First-principles data

Task: estimate the GGA-PBEsol result for the NiSeO3 (100) surface in Pnma (5.8-Å-thick slab) (remark: not the ground state).
Answer: magnetic moment per atom 0.40 Bohr magnetons per atom

Q: What does BEEF-vdW give for PtPdMn2Te8 in C2/m?
A: The magnetic moment per atom is 0.42 Bohr magnetons per atom.

Task: estimate the GGA-PBEsol result for the (001) surface of Rb2CoO3 in Cmce (13.0 Å film) (remark: not the ground state).
Answer: magnetic moment per atom 0.50 Bohr magnetons per atom

Task: estimate the r2SCAN meta-GGA result for RuFeK2O6 in R-3m.
Answer: magnetic moment per atom 0.43 Bohr magnetons per atom

Q: What does GGA-PBEsol give for Al2PtCo in P21?
A: The magnetic moment per atom is 0.15 Bohr magnetons per atom.

Task: estimate the GGA-PBEsol result for a (110) film of Ir2CoZn (about 8 Å thick, with Ni for the outermost Co).
Answer: magnetic moment per atom 0.24 Bohr magnetons per atom

Q: What does GGA-PBEsol give for the CuGdOSe (100) surface in P4/nmm (5.8-Å-thick slab)?
A: The magnetic moment per atom is 1.75 Bohr magnetons per atom.

Task: estimate the GGA-PBEsol result for the MoNiO4 (110) surface in Cmcm (14.1-Å-thick slab).
Answer: magnetic moment per atom 0.33 Bohr magnetons per atom

Q: What does v2-sregTM give for an ultrathin sheet of CdVI4 in C2/m (1L)?
A: The magnetic moment per atom is 0.50 Bohr magnetons per atom.

Q: What does GGA-PBEsol give for the Cu2CoRu (110) surface in P4/mmm (8.8-Å-thick slab)?
A: The magnetic moment per atom is 0.62 Bohr magnetons per atom.

Q: What does HSE03 give for Ni4Nb2TaHfSi8 in I4mm?
A: The magnetic moment per atom is 0.17 Bohr magnetons per atom.

Q: What does r2SCAN+rVV10 give for the CuPtCo (110) surface in P4mm (7.6-Å-thick slab)?
A: The magnetic moment per atom is 0.71 Bohr magnetons per atom.

Q: What does GGA-PBEsol give for the Sn6V6La (10-11) surface in P6/mmm (4.2-Å-thick slab)?
A: The magnetic moment per atom is 0.16 Bohr magnetons per atom.

Q: What does AM05 give for RhCrAs in P-62m (remark: not the ground state)?
A: The magnetic moment per atom is 1.17 Bohr magnetons per atom.

Q: What does DFT-LDA give for the (100) surface of BaCoAuP in P4/nmm (5.7 Å film)?
A: The magnetic moment per atom is 0.00 Bohr magnetons per atom.

Task: estimate the DFT-LDA result for the NiCo2Ir (11-20) surface in P-6m2 (7.8-Å-thick slab).
Answer: magnetic moment per atom 1.13 Bohr magnetons per atom

Task: estimate the r2SCAN meta-GGA result for Al8Cr in I4/mmm.
Answer: magnetic moment per atom 0.34 Bohr magnetons per atom

Q: What does SCAN give for Ru2Ge3 in I4/mmm (remark: doubtful: the run may have ended in a false, metastable or unconverged electronic or spin state)?
A: The magnetic moment per atom is 0.00 Bohr magnetons per atom.

Q: What does r2SCAN meta-GGA give for the Ni2PdPt (11-20) surface in R3m (6.7-Å-thick slab)?
A: The magnetic moment per atom is 0.63 Bohr magnetons per atom.

Q: What does HSE06 hybrid DFT give for the Mn4NbZr (10-10) surface in P-3m1 (12.5-Å-thick slab)?
A: The magnetic moment per atom is 1.98 Bohr magnetons per atom.

Q: What does r2SCAN+rVV10 give for CuMoO4 in Cmcm?
A: The magnetic moment per atom is 0.17 Bohr magnetons per atom.

Task: estimate the HSE06 hybrid DFT result for RuCu3Ni5 in Imm2 (remark: doubtful: the cell isn't fully relaxed).
Answer: magnetic moment per atom 0.71 Bohr magnetons per atom

Q: What does r2SCAN meta-GGA give for the ZnMn2C (10-10) surface in P63/mmc (7.3-Å-thick slab)?
A: The magnetic moment per atom is 1.52 Bohr magnetons per atom.

Task: estimate the GGA-PBEsol result for the (001) surface of gamma-MnO2 in C2/m (19.6 Å film) (remark: not the ground state).
Answer: magnetic moment per atom 1.00 Bohr magnetons per atom

Q: What does r2SCAN meta-GGA give for the CuCo8 (001) surface in I4/mmm (7.0-Å-thick slab)?
A: The magnetic moment per atom is 1.69 Bohr magnetons per atom.

Task: estimate the r2SCAN meta-GGA result for the Ni3Cs2S4 (110) surface in Fmmm (5.0-Å-thick slab).
Answer: magnetic moment per atom 0.22 Bohr magnetons per atom

Q: What does r2SCAN meta-GGA give for the Al4NiCo2Rh (10-10) surface in R-3m (3.5-Å-thick slab)?
A: The magnetic moment per atom is 0.23 Bohr magnetons per atom.

Q: What does DFT-LDA give for the Ni7Co4Fe (001) surface in P-1 (6.0-Å-thick slab)?
A: The magnetic moment per atom is 1.19 Bohr magnetons per atom.

Q: What does optB88-vdW give for an ultrathin sheet of Pt3MnO8 in R-3m (1L) (remark: not the ground state)?
A: The magnetic moment per atom is 0.25 Bohr magnetons per atom.

Q: What does AM05 give for the (11-20) surface of CuCrS2 in R3m (5.2 Å film)?
A: The magnetic moment per atom is 0.75 Bohr magnetons per atom.

Task: estimate the HSE06 hybrid DFT result for the CeSi (010) surface in Pnma (3.8-Å-thick slab).
Answer: magnetic moment per atom 0.50 Bohr magnetons per atom

Q: What does r2SCAN meta-GGA give for MnGe2 in Fmmm?
A: The magnetic moment per atom is 0.96 Bohr magnetons per atom.